Computed values

DFT (r2SCAN) gives an O atom (bonded to 2 Ga and 1 Zn; 3.98 Å from the defect) at an O vacancy holding two H (charge +2; as one H on metal and a hydroxyl; the missing O was bonded to 2 In, 1 Ga and 1 Zn; nearest metals Ga at 1.7 Å, Zn at 2.2 Å, In at 2.3 Å, In at 2.3 Å and In at 3.7 Å) in amorphous InGaZnO<sub>4</sub> cooled from the melt at 270 K/ps (remark: not checked against measurements; a learned potential made the glass; without the cell's charged background, about 0.2 eV higher per unit of positive charge; with the core hole its sign may differ) an initial-state O 1s binding energy relative to the average for oxygen in the defect-free film of 0.34 eV and an initial-state ΔBE(O 1s) vs. the same atom without the defect of 0.14 eV.